Simulation summary

| Crystal | Space group | Case | Functional | Remark | Result |
|---|---|---|---|---|---|
| elemental silicon (Si) | Fd-3m | interstitial B at the Frank partial of vacancy type, Burgers vector 1/3⟨111⟩, line along ⟨110⟩, fault plane (111), core structure: 5/7 ring, with every atom fourfold, one defect per 15.4 Å of line | r2SCAN | not checked against measurements | ε(0/-1) − E_VBM,bulk at the core 0.33 eV; Fermi level above the bulk VBM at which the defect in the bulk changes between charge states +1 and -1 0.64 eV |
| indium(III) phosphide (InP) | F-43m | V_P at the P core of the 90° Shockley partial dislocation, Burgers vector 1/6⟨112⟩, line along ⟨110⟩, glide plane (111), core structure: glide set, with the double-period reconstruction, one defect per 16.7 Å of line | r2SCAN | not checked against measurements; includes the potential of a charged line, which depends on the cell; a neighbour fills the vacancy at the core or in the bulk | ε(-1/-2) − E_VBM,bulk at the core 0.96 eV |
| SiC | P63mc | Mo on Si's site at the C core of the basal 90° Shockley partial, 4H polytype, Burgers vector 1/3⟨1-100⟩, line along ⟨11-20⟩, glide plane (0001), core structure: glide set, with the double-period reconstruction, one defect per 12.3 Å of line | HSE06 on r2SCAN geometries | not checked against measurements | Fermi level above the bulk VBM at which the defect in the bulk changes between charge states 0 and -1 3.08 eV |